Simulation summary

the reaction SiHOC(CH3)(CHC(CH3)(O))* → acac* + SiH* on Rh(100), acac: acetylacetonate by optB88-vdW//rev-vdW-DF2 (remark: the same calculation in rev-vdW-DF2 missed its lab check; the barrier may be too low, as DFT didn't follow the whole path) => activation barrier from the adsorbed reactant 0.31 eV
reaction Ir(EtCp)(chd)* → Ir(cyclo[C(CHCH3)CHCHCHCH])(chd)* + H* on Ir(111) precovered with 3.7 NH per nm², 1.61 nm² cell, chd: 1,3-cyclohexadiene by rev-vdW-DF2 (remark: this method missed its lab check on clean surfaces' barriers; the layer has a lower arrangement that the search missed; the search may have missed a lower arrangement of the layer) => activation barrier from the adsorbed reactant 1.18 eV
reaction RuO(EtCp)* → Ru(EtCp)* + O* on Ru(10-15) precovered with 11.8 O per nm², 1.35 nm² cell by rev-vdW-DF2 (remark: this method missed its lab check on clean surfaces' barriers; the layer rearranges into a higher form than its reference, and a lower one may exist; the search may have missed a lower arrangement of the layer) => activation barrier from the adsorbed reactant 0.98 eV